Computed values

amorphous SiO2 with 4.1 OH per nm², reaction O-[C4H12NSi]* + Hf(OiPr)4 → O-Hf(OiPr)3* + [C4H12NSi]OiPr (Hf(OiPr)4 = tetraisopropoxohafnium) at a full inhibitor layer of bis(dimethylamino)dimethylsilane (bound by SiMe2(NMe2)2 + H* → SiC4H12N* + C2H7N; 2.1 per nm²), 1.45 nm² cell, gas at 10 Pa
functional: transition-state theory on rev-vdW-DF2//r2SCAN+rVV10
remark: not checked against measurements; an unconfirmed saddle; one patch of a glass that a learned potential made; the slab has a lower form; with estimated vibrations
log10 k_fwd (k_fwd in s⁻¹, adsorbed reactant) at 250 °C: -5.5